DFT (LDA) predicts that neutral phosphorus on the titanium site (P$_{\mathrm{Ti}}$) in a sheet of TiPBr (36-atom cell, μ$_{i}$ = μ$_{i}$(pure element)) (remark: doubtful: it includes the strain energy of another functional's geometry) has a ΔE$_{f}$ of 2.04 eV.
DFT-r2SCAN gives a neutral Hf vacancy (site 1 of 2) in a sheet of Hf2Te3S3 (32-atom cell, from the pure elements) (remark: doubtful: it includes the strain energy of another functional's geometry) a ΔE$_{f}$ of 4.54 eV.
DFT-PBEsol gives neutral interstitial hydrogen (H$_{\mathrm{i}}$) in tetragonal HfGe$_{5}$N$_{8}$ in No. 82 (28-atom cell, μ$_{i}$ = μ$_{i}$(pure element)) a ΔE$_{f}$ of 0.88 eV.
DFT (LDA) predicts that a neutral aluminum-site vacancy (V$_{\mathrm{Al}}$) (site 3 of 5) in rhombohedral ordered AlP$_{0.8}$As$_{0.2}$ in No. 160 (30-atom cell, μ$_{i}$ = μ$_{i}$(pure element)) has a ΔE$_{f}$ of 5.14 eV.
DFT-PBEsol predicts that neutral interstitial silicon (Si$_{\mathrm{i}}$) in tetragonal PbGeSi$_{14}$ in No. 111 (32-atom cell, μ$_{i}$ = μ$_{i}$(pure element)) has a ΔE$_{f}$ of 2.25 eV.
DFT (LDA) predicts that a neutral silicon-site vacancy (V$_{\mathrm{Si}}$) (site 10 of 10) in monoclinic ordered Sn$_{0.0625}$Ge$_{0.0625}$Si$_{0.875}$ in No. 8 (32-atom cell, μ$_{i}$ = μ$_{i}$(pure element)) has a ΔE$_{f}$ of 2.07 eV.
DFT-PBEsol gives neutral silicon on the germanium site (Si$_{\mathrm{Ge}}$) in hexagonal ordered Ge$_{1.5}$Si$_{1.5}$N$_{4}$ in No. 174 (42-atom cell, μ$_{i}$ = μ$_{i}$(pure element)) a ΔE$_{f}$ of -2.47 eV.
DFT-PBEsol predicts that a neutral ytterbium-site vacancy (V$_{\mathrm{Yb}}$) in orthorhombic YbSi in No. 63 (Si-rich environment, 32 atoms per supercell) has a ΔE$_{f}$ of 1.43 eV.
SevenNet-0 (machine-learned potential) predicts that neutral interstitial hydrogen (H$_{\mathrm{i}}$) in rhombohedral elemental antimony in No. 166 (32-atom cell, μ$_{i}$ = μ$_{i}$(pure element)) has a ΔE$_{f}$ of 0.62 eV.
PW91 predicts that a neutral lead-site vacancy (V$_{\mathrm{Pb}}$) (site 3 of 3) in monoclinic Pb$_{3}$Sn$_{2}$S$_{4}$Se in No. 8 (30-atom cell, μ$_{i}$ = μ$_{i}$(pure element)) has a ΔE$_{f}$ of 1.65 eV.
MACE-MPA-0 (machine-learned potential) predicts that a neutral phosphorus-site vacancy (V$_{\mathrm{P}}$) in rhombohedral ordered AlP$_{0.5}$As$_{0.5}$ in No. 160 (28-atom supercell under +1.2% (0001) biaxial strain ({111} of the parent cubic lattice), pure-element chemical potentials) has a ΔE$_{f}$ of 3.71 eV.
rev-vdW-DF2 gives neutral tungsten on the zirconium site (W$_{\mathrm{Zr}}$) in MgCu2-type ZrW$_{2}$ (W-rich environment, 24 atoms per supercell) a ΔE$_{f}$ of 1.32 eV.
rev-vdW-DF2 predicts that neutral arsenic on the gallium site (As$_{\mathrm{Ga}}$) (site 2 of 2) in rhombohedral ordered Ga$_{0.5}$Al$_{0.5}$As in No. 160 (32-atom cell, μ$_{i}$ = μ$_{i}$(pure element)) (remark: doubtful: it includes the strain energy of another functional's geometry) has a ΔE$_{f}$ of 2.08 eV.
DFT-PBE predicts that a neutral aluminum-site vacancy (V$_{\mathrm{Al}}$) (site 3 of 5) in trigonal ordered W$_{0.5}$Mo$_{0.5}$Al$_{5}$ in No. 149 (36-atom cell, μ$_{i}$ = μ$_{i}$(pure element)) has a ΔE$_{f}$ of 1.94 eV.
DFT-r2SCAN predicts that a neutral antimony-site vacancy (V$_{\mathrm{Sb}}$) in Na3As-type trisodium antimonide (Na-rich environment, 24 atoms per supercell) has a ΔE$_{f}$ of 1.13 eV.
DFT-PBE predicts that a neutral nitrogen-site vacancy (V$_{\mathrm{N}}$) (site 3 of 6) in monoclinic ordered W$_{0.375}$Mo$_{0.625}$N in No. 8 (32-atom cell, μ$_{i}$ = μ$_{i}$(pure element)) has a ΔE$_{f}$ of 1.55 eV.
DFT-PBEsol gives a neutral molybdenum-site vacancy (V$_{\mathrm{Mo}}$) in cubic perovskite BaMoO$_{3}$ (40-atom cell, μ$_{i}$ = μ$_{i}$(pure element)) (remark: doubtful) a ΔE$_{f}$ of 2.46 eV.
PET-OMat-S (machine-learned potential) predicts that neutral niobium on the aluminum site (Nb$_{\mathrm{Al}}$) (next to 8 Al, 1 Nb and 3 Ta) in monoclinic ordered Ta$_{0.5}$Nb$_{0.5}$Al$_{3}$ in No. 12 (24-atom cell, μ$_{i}$ = μ$_{i}$(pure element)) has a ΔE$_{f}$ of 1.27 eV.
DFT-PBE gives a neutral strontium-site vacancy (V$_{\mathrm{Sr}}$) in cubic strontium titanium oxide in No. 221 (40-atom cell, μ$_{i}$ = μ$_{i}$(pure element)) (remark: doubtful: it includes the strain energy of another functional's geometry) a ΔE$_{f}$ of 8.67 eV.
SevenNet-0 (machine-learned potential) predicts that neutral interstitial lithium (Li$_{\mathrm{i}}$) in CuPt-ordered InP$_{0.5}$As$_{0.5}$ in No. 160 (28-atom cell, μ$_{i}$ = μ$_{i}$(pure element)) has a ΔE$_{f}$ of -0.76 eV.
PET-MAD-S 1.6 (machine-learned potential) predicts that a neutral silicon monovacancy (next to 3 Pt, 5 Re and 1 Ru) in Pt1 Re2 Ru1 Si2 in #31 (supercell size: 24 atoms, reference: pure elements) has a ΔE$_{f}$ of 2.90 eV.
optB88-vdW predicts that neutral interstitial nitrogen (N$_{\mathrm{i}}$) in B2 nickel monoaluminide in No. 221 (Al-rich environment, 32 atoms per supercell) (remark: doubtful: it includes the strain energy of another functional's geometry) has a ΔE$_{f}$ of 1.46 eV.
DFT-PBEsol predicts that a neutral nickel-site vacancy (V$_{\mathrm{Ni}}$) (site 1 of 2) in monoclinic MnNi$_{3}$F$_{8}$ in No. 10 (24-atom cell, μ$_{i}$ = μ$_{i}$(pure element)) (remark: doubtful) has a ΔE$_{f}$ of 1.32 eV.
DFT-r2SCAN gives neutral interstitial yttrium (Y$_{\mathrm{i}}$) in monoclinic yttrium orthotantalate in No. 4 (24-atom cell, μ$_{i}$ = μ$_{i}$(pure element)) (remark: doubtful: it includes the strain energy of another functional's geometry) a ΔE$_{f}$ of 3.55 eV.